Simulation summary

AlGa3P4 on SiGe at −2% strain, cation first
functional: HSE06 with PBE spin-orbit shift and PBE potential alignment
remark: positive if it keeps its carrier in the second material
valence band offset: 1.33 eV
conduction band discontinuity: 0.188 eV

lanthanum ruthenium boride LaRu₂B₂ (Fddd), (101) face
functional: DFT (PBE)
workfunction: 3.5 eV

Cr³⁺-doped Rb₂NaGaF₆
functional: our DFT code and PySCF (periodic CASCI)
E(²E): 1.954 eV
Franck–Condon excitation energy of the ⁴T_2 state: 1.824 eV
emission transition energy: 1.412 eV

lanthanum rhodium silicide LaRh₂Si₂ (I4/mmm), (112) face
functional: r2SCAN+rVV10
surface energy: 1.8 J/m^2